Calculated properties

Task: estimate the r2SCAN+rVV10 result for a Hg2AuRh3Y2(010) slab in Pmmm.
Answer: surface energy 1.64 J/m²

Q: What does DFT (r2SCAN) give for ZrMg2B4O10 in Pc?
A: The density is 4.02 g/cm³, the energy above competing phases is 22 meV/atom and the cohesive energy is 6.58 eV/atom.

Task: estimate the DFT (r2SCAN) result for NbTi2NiN4 in Cm.
Answer: density 5.88 g/cm³, cohesive energy 6.19 eV/atom and states at Fermi level 0.18 per eV per atom

Task: estimate the hybrid DFT (HSE06) result for Ba2SbI in R-3m.
Answer: theoretical band gap 1.62 eV

Q: What does r2SCAN+rVV10 give for MgTiTe in P4/nmm?
A: The formation energy is -0.63 eV per atom.

Q: What does DFT (r2SCAN) give for Ba3YN3 in C2/m (remark: the magnetic order is undecided)?
A: The largest atomic moment is 0.05 μB, the magnetisation is 0.01 T and the size of the spin polarisation at Fermi level is 4 %.

Q: What does r2SCAN+rVV10 give for Pt3S2 in Pmmm?
A: The density is 12.19 g/cm³, the energy above competing phases is 21 meV/atom, the cohesive energy is 5.30 eV/atom and the states at Fermi level is 0.24 per eV per atom.

Task: estimate the r2SCAN+rVV10 result for VMn2Te5 in C2/c.
Answer: density 6.43 g/cm³, energy above competing phases 54 meV/atom, cohesive energy 3.49 eV/atom and states at Fermi level 0.29 per eV per atom